Compound  Space group  System  Theory  Remark  Result
orthorhombic Mn2B (dimanganese boride)  Fddd  (100) plane strained biaxially by +3%, remaining dimensions unchanged  DFT-r2SCAN  -  mean distance to the nearest neighbour 2.139 Å; shortest distance from B to its first shell of neighbours 2.091 Å; longest distance from B to its first shell of neighbours 2.199 Å
Hf3Ru3GeSi2  P-62m  -  DFT-HSE06  doubtful: it includes the strain energy of another functional's geometry  energy of formation -0.98 eV per atom
cubic NbScCa2O6  Fm-3m  -  DFT-r2SCAN  doubtful: two programs disagree under PBEsol  theoretical band gap 3.28 eV
trigonal Ni4PtRh5  P3m1  uniaxial strain ∥ [0001]: -2.4%  HSE12  doubtful: the cells may be in different spin or electronic states, so their differences needn't come from the stated change  net moment 1.04 μB per atom